{"formula": "rhombohedral YIn(BO₃)₂", "sg": "R-3, rhombohedral", "case": "(01-12) slab, terminated by a half-occupied layer of O over a half-occupied layer of B₂O₂, a half-occupied layer of O and YIn, from the bulk band edges", "xc": "HSE06", "ionization potential (IP) [eV]": 8.76}
{"formula": "tetragonal Pd₈Al₂₁", "sg": "I4₁/a, tetragonal", "case": "neutral Al vacancy, Wyckoff position 16f (0.07, 0.16, 0.35), in the Al-rich limit", "xc": "r2SCAN", "formation enthalpy [eV]": 0.36}
{"formula": "calcite-type indium borate", "case": "B vacancy", "xc": "r2SCAN with HSE06 band edges", "remark": "further charges may be stable", "E(2+/1+) - E_VBM [eV]": 1.00, "E_CBM - E(2+/1+) [eV]": 3.70, "E(1+/1-) - E_VBM [eV]": 2.61, "E_CBM - E(1+/1-) [eV]": 2.09, "E(1-/2-) - E_VBM [eV]": 2.91, "E_CBM - E(1-/2-) [eV]": 1.79}
{"formula": "monoclinic AgMoO₂(PO₄)", "sg": "P2₁/c, monoclinic", "case": "F substituting for O, crystallographic site 4e, x/a = 0.04, y/b = 0.16, z/c = 0.76", "xc": "r2SCAN with HSE06 band edges", "E(1+/0) - E_VBM [eV]": 2.04, "E_CBM - E(1+/0) [eV]": 1.32}
{"formula": "tetragonal BaAl₄Sb₂O₁₂", "sg": "I4/m, tetragonal", "case": "(100) slab, terminated by 3 O over Al₄Sb₂O₆, from the bulk band edges", "xc": "r2SCAN", "ionization potential (IP) [eV]": 8.01}
{"formula": "monoclinic ordered ZnTe₀.₅S₀.₅", "sg": "Cm, monoclinic", "case": "(010) slab, terminated by Zn₂TeS over Zn₂TeS", "xc": "r2SCAN", "surface energy γ [J/m2]": 0.33}
{"formula": "monoclinic benzene chromium tricarbonyl (C₉H₆CrO₃)", "sg": "P2₁/m, monoclinic", "case": "O vacancy, 4f (0.43, 0.06, 0.28), μ_i fixed by equilibrium with the decomposition products", "xc": "r2SCAN+rVV10 with HSE06 band edges", "formation energy at the VBM for charge state +1 [eV]": 3.38, "formation energy at the VBM for charge state 0 [eV]": 3.12, "formation energy at the VBM for charge state -1 [eV]": 6.84}
{"formula": "pseudowollastonite-type barium germanate", "sg": "C2/c, monoclinic", "case": "H interstitial, in the growth regime where the defect forms most readily", "xc": "r2SCAN with HSE06 band edges", "E_form (E_F at midgap) [eV]": 0.37}
{"formula": "tetragonal Ba₂IrO₄", "sg": "I4/mmm, tetragonal", "case": "(001) slab, terminated by O over Ba", "xc": "r2SCAN", "average surface stress (f_xx + f_yy)/2 (positive in tension) [N/m]": 2.0}
{"formula": "tetragonal HfNiCuSi₂", "sg": "I-4m2, tetragonal", "case": "(101) slab, terminated by a half-occupied layer of Hf over Cu", "xc": "r2SCAN", "work function [eV]": 3.97}
{"formula": "double perovskite Ba₂LuIrO₆", "case": "(111) slab, terminated by Lu over BaO₃", "xc": "r2SCAN", "work function [eV]": 2.47}
{"formula": "CeNi2Sb2", "sg": "P4/nmm", "case": "neutral Sb vacancy, site 2b at 0.75 0.25 0.5, Sb-rich", "xc": "r2SCAN", "formation energy without structural relaxation [eV]": 1.89, "net magnetic moment change Δμ [μB]": 0.2}
{"formula": "HfGeSe4", "sg": "Cmc21", "xc": "r2SCAN+rVV10", "monolayer electron affinity χ [eV]": 3.96, "layer thickness d (between outermost atomic centres) [Å]": 6.92, "monolayer strain on release from the crystal [%]": -0.3, "interlayer distance in the bulk crystal [Å]": 7.56, "closest interlayer contact distance [Å]": 3.60}
{"formula": "tetragonal Ba₂Ag₂NiO₂Se₂", "sg": "I4/mmm, tetragonal", "case": "(103) slab, terminated by NiO over BaAg, from the bulk band edges", "xc": "r2SCAN", "ionization potential (IP) [eV]": 4.46}
{"formula": "cubic ordered Ga₀.₂₅Al₀.₇₅N", "sg": "P-43m, cubic", "case": "antisite N on the Ga sublattice, in the growth regime where the defect forms most readily", "xc": "r2SCAN with HSE06 band edges", "formation energy at the VBM for charge state +2 [eV]": 5.73, "formation energy at the VBM for charge state +1 [eV]": 6.97, "formation energy at the VBM for charge state 0 [eV]": 9.19, "formation energy at the VBM for charge state -1 [eV]": 12.05, "formation energy at the VBM for charge state -2 [eV]": 16.33}
{"formula": "Bi₀.₃₇₅Lu₀.₆₂₅VO₄", "sg": "I4₁/amd, tetragonal", "case": "chemically disordered alloy", "xc": "r2SCAN", "formation energy per atom [eV per atom]": -2.82}
{"formula": "orthorhombic ZrCr₂", "sg": "Cmcm, orthorhombic", "case": "(110) slab, terminated by Zr₂Cr over 2 Cr", "xc": "r2SCAN", "average surface stress (f_xx + f_yy)/2 (positive in tension) [N/m]": 0.5}
{"formula": "hafnium oxide (HfO₂)", "case": "interstitial P (Pᵢ) diffusion, monoclinic, q=+5", "xc": "RPA+ on r2SCAN's orbitals", "remark": "this method missed its lab check", "activation energy for migration in the (1 0 0) plane [eV]": 2.48}
{"formula": "tetragonal Ba₄In₂Te₂S₅", "sg": "P4/mbm, tetragonal", "case": "(101) slab, terminated by a half-occupied layer of S over S and BaInS, from the bulk band edges", "xc": "HSE06", "ionization potential (IP) [eV]": 5.57}
{"formula": "sulvanite-type Cu₃NbTe₄", "case": "antisite Nb on the Cu sublattice", "xc": "r2SCAN+rVV10 with HSE06 band edges", "no. of unpaired electrons for defect charge +2": 0.00, "no. of unpaired electrons for defect charge +1": 1, "no. of unpaired electrons for defect charge 0": 2, "no. of unpaired electrons for defect charge -1": 1}
{"formula": "SrZn5", "sg": "P6/mmm", "case": "neutral Zn vacancy, site 2c at 1/3 2/3 0, Zn-rich", "xc": "r2SCAN", "formation enthalpy [eV]": 0.80}
{"formula": "monoclinic Cu₂HgSnTe₂Se₂", "sg": "C2, monoclinic", "case": "N substituting for Se", "xc": "HSE06", "E(0/1-) - E_VBM [eV]": 0.04, "E_CBM - E(0/1-) [eV]": 0.33}
{"formula": "tetragonal Cu₂InAlS₄", "sg": "I-4, tetragonal", "case": "(102) slab, terminated by Cu₂InAlS₃ over S, from the bulk band edges", "xc": "HSE06", "CBM depth below vacuum [eV]": 4.05}
{"formula": "BaPtO3", "sg": "P63mc", "case": "(11-20) surface, ending in O over BaPtO, from the bulk band edges", "xc": "r2SCAN", "ionization potential (IP) [eV]": 5.24}
{"formula": "hexagonal GeSb2Te4", "sg": "R-3m", "case": "(10-14) surface, ending in half a plane of Ge over Te", "xc": "r2SCAN+rVV10", "average surface stress (f_xx + f_yy)/2 (positive in tension) [N/m]": -0.1}
{"formula": "Ba2SeS", "sg": "R-3m", "case": "interstitial H", "xc": "r2SCAN+rVV10 with HSE06 band edges", "E(1+/1-) - E_VBM [eV]": 1.82, "E_CBM - E(1+/1-) [eV]": 1.08}
{"formula": "triclinic ordered Hf₀.₇₅Ti₀.₂₅O₂", "sg": "P-1, triclinic", "case": "migration of the O vacancy, ion charge: -2, path: the easiest", "xc": "r2SCAN on a learned potential's paths", "diffusion energy barrier [eV]": 0.82}
{"formula": "monoclinic PSe", "sg": "P2₁/c, monoclinic", "case": "(100) slab, terminated by Se over PSe", "xc": "r2SCAN+rVV10", "calculated surface bandgap E_g [eV]": 2.30}
{"formula": "wurtzite-stannite copper cadmium tin sulfide", "case": "Cu vacancy", "xc": "DD-RSH-CAM", "E(0/1-) - E_VBM [eV]": 0.07, "E_CBM - E(0/1-) [eV]": 1.49}
{"formula": "CaAgP", "sg": "P-62m", "case": "Ag on Ca's site, in the growth that favours it most", "xc": "r2SCAN with HSE06 band edges", "formation energy at the VBM for charge state 0 [eV]": 0.84, "formation energy at the VBM for charge state -1 [eV]": 0.86}
{"formula": "monoclinic PZT 50/50 (Pb₂ZrTiO₆)", "sg": "Cm, monoclinic", "case": "(010) slab, terminated by a half-occupied layer of O over Pb₂ZrTiO₂, from the bulk band edges", "xc": "r2SCAN", "CBM depth below vacuum [eV]": 3.15}
{"formula": "Ag₀.₃₇₅Cd₀.₆₂₅S", "sg": "P6₃mc, hexagonal", "case": "chemically disordered alloy", "xc": "r2SCAN+rVV10", "formation energy per atom [eV per atom]": -0.39}